monoclinic HfO2 [P21/c], Fe on Hf's site, charge -2, 4 unpaired electrons, no free-carrier scattering, 1e20 defects/cm³, averaged over directions; r2SCAN + T-matrix and Boltzmann transport (remark: this method missed its lab check on dopants that give free carriers; the defect's scattering is probably a little low; leaves out scattering by the defect's spin or reorientation; the host's anharmonic force constants fit less well than usual); lattice thermal conductivity κ_L at 200 K: 16.8 W m-1 K-1; lattice thermal conductivity κ_L at 400 K: 8.53 W m-1 K-1; lattice thermal conductivity κ_L at 600 K: 5.91 W m-1 K-1
an extra Cl atom in amorphous W2C, in one cell, at the highest saddle of the easiest endless path, with nearby atoms W 2.28, W 2.35, W 2.35, W 2.40, C 2.41, C 2.48, W 2.88 Å away, without zero-point energy; RPBE on rescaled r2SCAN geometries (remark: not checked against measurements; a site's energy may be too low, if the glass itself settled; a most stable site has a host atom moved to another place, and a lower one may have been missed; for H in metallic glasses such barriers are mostly above the measured ones; a learned potential made the glass); E_a for diffusion: 3.54 eV
α-quartz silica [P3221, no. 154], (C_Si + Ga_Si) complex, global-minimum configuration found for each charge state; DD-r2SCAN (remark: not checked against measurements); defect relaxation volume for q = 0: 0.4 Å^3
aqueous Ge-O scission with H3PO4 as the etching species (Ge(OH)3-OSiH3 cluster for SiGe oxide), 6 additional explicit H₂O, etchant at 1 mol L⁻¹, associative reaction path; ωB97M-V/SMD//B3LYP-D4 (remark: this method missed its lab check); electronic energy of the pre-reaction complex with respect to the separated reactants: -56.9 kJ mol⁻¹; ΔE_elec of TS1 (Ge-O formation) vs. separated reactants: -31.8 kJ mol⁻¹; first-intermediate (adduct) electronic energy relative to the free reactants: -59.9 kJ mol⁻¹; electronic energy ΔE of the second TS (transfer of H) measured from the separated reactants: -30.7 kJ mol⁻¹; ΔE_el(separated reactants → adduct IM2): -35.0 kJ mol⁻¹; electronic energy ΔE of the third TS (rupture of the Ge–O bond) measured from the isolated reactants: -31.4 kJ mol⁻¹
In2O3 (Ia-3) with Tl on 1.56% of the In sites (4.8×10²⁰ cm⁻³), periodic array of neutral dopants, site beside 6 O, at the undoped r2SCAN lattice, site symmetry 2, no spin-orbit coupling; LAK on r2SCAN geometries (remark: not checked against measurements; another form is close in energy, and other methods may prefer it); doping-induced shift of the lowest VBM-derived level: -0.008 eV; weight of the lowest split VBM level in the spectral function: 81 %; doping-induced shift of the second-lowest sublevel of the split valence band edge: 0.053 eV; spectral weight w of the second-lowest-lying state split from the VB edge: 18 %
a-GaZnO (Ga:Zn = 5:1), O atom (bonded to 2 Ga and 1 Zn at 1.82 to 1.99 Å), pristine, quenched model 6; r²SCAN (remark: such values missed their lab check; a learned potential made the glass); ¹⁷O quadrupolar coupling constant C_Q: 6.24 MHz; quadrupole asymmetry parameter η: 0.09
(2×1) reconstruction of clean Si(001), band of the umbrella of GeH3 bonded to Si (one mode per cell) at the reacting site after the step GeH4(g) → GeH3* + H* (at the two atoms of one dimer (bare Si and bare Sn)), 2.4 nm² surface cell; rev-vdW-DF2 (remark: not checked against measurements; the product may have lower forms); out-of-plane IR intensity per cell: 70 km/mol
Ge(001)-(2×1):Cl, reaction P(SiH3)3(g) + Cl* → P(SiH3)2* + SiH3Cl(g) (exchange with a surface group; the two bonds swap partners) at a surface Sn atom next to Ge, 2.56 nm² supercell; r2SCAN+rVV10; ZPE(TS) − ZPE(adsorbed state): -0.01 eV; ZPE(TS) − ZPE(separated reactants): 0.06 eV; ΔZPE_ads before reaction: 0.07 eV; ΔZPE of reaction (separated reactants → separated products): 0.05 eV
O diffusion along the coincidence interface of Rh(111) with N-terminated wurtzite AlN(000-1), periodic interface cell with 4:3 surface cells, 30° between the lattices, AlN strain -0.1% × -0.1%; RPBE (remark: the same calculation in r2SCAN missed its lab check; an idealized interface; metastable, as the host can rebuild around the defect); excess energy of O on an interstitial site over the most favorable O configuration there: 0.85 eV
pristine (100) facet of Cu, ordered monolayer of the thiol C6H5F9S (R-SH → RS* + ½ H2, R = 1H,1H,2H,2H-perfluorohexyl), 1-molecule cell, 2.63 molecules/nm²; r2SCAN+rVV10 on rev-vdW-DF2 geometries (remark: not checked against measurements; without the metal adatoms that real thiolates bind); reaction energy per molecule relative to the uncoated surface and gas-phase molecules (negative = favorable): -2.29 eV
HZO [Pc, no. 7], Si_Hf, total magnetic moment 0 μB for q = 0 and 1 μB for q = -1, metastable configuration at q = 0; DD-r2SCAN; generalized coordinate change ΔQ, charge states 0/-1: 5.23 amu^½ Å; maximum atomic displacement between charge states 0 and -1: 0.52 Å
pristine GaN (10-10) facet, C atom (bonded to O and 2 C) of intact adsorbed acetylacetone (enol), θ = 1.01 nm⁻²; PBEsol ΔSCF on r2SCAN+rVV10 geometries (remark: its lab check passed, but had no case like this; at best metastable, as a reacted form is lower; less sure, as electrons probably drifted into a level that the hole pulls down); C 1s binding energy (referenced to the vacuum level of the adsorbate-free surface, calibrated to one measured line): 291.78 eV
initially bare diamond(100), with symmetric dimers (2×1), after adsorbing 19.8 Cl per nm², 1.01 nm² cell; r2SCAN+rVV10 (remark: a rebuilt layer, which a real surface needn't reach; r2SCAN+rVV10's magnetism here may be an artefact); initial mean Bader charge of surface C later bonded to 1 added Cl: 0.01 e; q_C from Bader analysis, averaged over surface C with 1 bonded added Cl, after modification: 0.12 e; initial mean bond distance to back-bonded C neighbours, intact bonds, for surface C that takes up 1 added Cl: 1.511 Å; mean C–C back-bond length after modification, intact back bonds of surface C bonded to 1 added Cl: 1.528 Å
intermediate of the gas-phase protolysis Pt(MeCp)(CH3)3 + HBr → Pt(MeCp)(CH3)2Br + CH4, on the singlet surface, old Pt-C bond retained and new H-C bond formed, other reacting bonds absent; ωB97M-V//ωB97X-D3(BJ) (remark: not checked against measurements); 298 K enthalpy referenced to the isolated reactants: 83.0 kJ mol⁻¹
amorphous In-Ga-Zn oxide (In:Ga:Zn = 2:1:3), O atom (bonded to 2 In, 1 Ga and 1 Zn; 2.77 Å from the defect) at an O vacancy holding one H (charge -1; as H on metal; the missing O was bonded to 2 In and 1 Ga; nearest metals In at 1.9 Å, Ga at 1.9 Å, In at 2.4 Å, Zn at 2.6 Å and Zn at 3.3 Å); HSE06 on r2SCAN geometries (remark: such values missed their lab check; a learned potential made the glass; it may ionize in a larger cell; metals trap two of the electrons, and in HSE06 such forms are almost never as stable as charge +1); ¹⁷O quadrupolar coupling constant C_Q: -2.64 MHz
first-order saddle point along the gas-phase oxidative-addition pathway from RhH(PF3)3 + H2 to RhH3(PF3)3, step 2 of the 2-step path with 2S+1 = 1; ωB97X-D3(BJ); length of the H-H bond cleaved in the reaction: 1.21 Å; Mayer bond order of the H-H bond cleaved in the reaction: 0.29; Rh-H distance, shorter of the reaction's new bonds: 1.61 Å; Mayer bond order (MBO) of the shorter Rh–H bond made in the reaction: 0.66; r(Rh–H) for the longer of the bonds formed in the reaction: 1.62 Å; Mayer BO of the longer Rh-H bond created by the reaction: 0.66
cubic titanium nitride [Fm-3m, no. 225], freestanding [111]-oriented nanowire, 1.26 nm in diameter,, modeled as a periodic Ti48N48 cell of 96 atoms; PBEsol on rescaled r2SCAN geometries; g(E_F), electronic density of states per atom at the Fermi level: 0.465 states/(eV atom)
HCOOH* dissociation into HCO* and OH* on Cl-precovered Ru(0001) (5.9 Cl/nm²), supercell area of 1.02 nm²; optB88-vdW//rev-vdW-DF2 (remark: not checked against measurements); reaction energy E_rxn, non-interacting separate adsorbates: 0.11 eV
bare α-Al2O3(1-102), ordered monolayer of the thiol C6H6S (R-SH → RS* + H*, R = phenyl, H* on a surface anion), 4.11 molecules per nm², 2 per cell; rev-vdW-DF2 (remark: this kind of calculation missed its lab check; such changes were mostly too negative); surface-dipole contribution to the work function change on coating (vacuum-level step, no band bending): 0.31 eV
cubic zinc selenide [F-43m, no. 216], under (111)[1-10] shear, all other stress components relaxed; r²SCAN (remark: this method missed its lab check); theoretical shear strength at the first true-stress peak: 5.12 GPa; τ_ideal/G: 0.222
reaction Rh(CH2CHCHCH2)(Cp)* → Rh(cyclo[CCHCHCHCH])(CH2CHCHCH2)* + H* on Rh(111) precovered with 10.2 O per nm², supercell area of 1.57 nm²; harmonic transition-state theory on optB88-vdW//rev-vdW-DF2 (remark: the same calculation in rev-vdW-DF2 missed its lab check on clean surfaces' barriers; only an estimate, as no saddle converged; may be too fast, as any rise to the separated fragments isn't counted); log10 of the reactive sticking coefficient at 300 °C, neglecting site blocking by the layer: 0.0
silicon-rich amorphous SiN:H containing 13 at.% hydrogen (modeled as Si52N56H16), reaction Si-H + H2 → Si-H + H2 of one molecule with one Si-H bond, at one 1.48 Å bond picked as typical, with the attacked Si bonded to 1 H and 3 N, and the leaving H to 1 Si, at the transition state; r2SCAN+rVV10 (remark: the glass is a bond-switching model; other bonds change too); Bader charge on the attacked Si atom: 3.05 e; partial charge (Bader) on the leaving H: -0.41 e; atoms-in-molecules (AIM) net charge of the molecule's attacking hydrogen: -0.46 e; atoms-in-molecules (AIM) net charge of the transferred hydrogen: 0.09 e
bare β-Ga2O3(010), etch step CHF3(g) → CF2 (near the surface, with no covalent bond to it) + F (on 2 Ga) + H (on 1 O) (CHF3 breaking its C-F bond), 1.37 nm² cell; r2SCAN+rVV10 (remark: other bonds change too; the surface is metastable, as it has a lower form; charges from the smooth valence density); Bader charge of the reacting Ga atom at the transition state: 1.92 e; Bader charge of the reacting O atom at the transition state: -1.24 e; Bader charge of the reacting C atom at the transition state: 1.42 e; Bader charge of the reacting F atom at the transition state: -0.70 e
orthorhombic zirconium disilicide [Cmcm, no. 63], V_Si–Ar complex, lowest of the distinct Si sites, Ar neighbours 12×Si and 4×Zr, vacancy formation energy included, references: Ar gas and elemental Si for the removed atom; r²SCAN (remark: not checked against measurements); energy of solution ΔE_sol (ZPE not included): 5.38 eV; heat of solution with zero-point correction: 5.41 eV